Crystal	Space group	Functional	Long-wavelength refractive index	Electronic contribution to the dielectric constant	Refractive index at a wavelength of 589 nm	Δn(λ → ∞)	Birefringence Δn at 589 nm	Abbe no.
BaSrVF6	P-31c	r2SCAN+U shifted to the HSE06 gap	1.46	2.14	1.47	0.018	0.019	72